Computed values

PtRhMnMg, film, in (110) orientation,, thickness of about 9 Å, with substitution of the outermost Mg by Li
functional: HISS
total magnetic moment per atom: 1.39 μ_B/atom

Zn2Sn2PBiSb2 (C2)
functional: PBEsol
formation enthalpy: -0.01 eV per atom

CoTh, film, in (001) orientation,, thickness of about 8 Å, with substitution of the outermost Co by Ir
functional: PBEsol
workfunction: 3.65 eV

chalcopyrite CuInS2 (I-42d), Cr substituting for In, 1 in 8
functional: r2SCAN
lattice parameter along the a axis: 5.516 Å
c: 10.97 Å
mean dopant–neighbour distance over the 4 closest atoms: 2.346 Å
change in average atomic volume: -1.622 %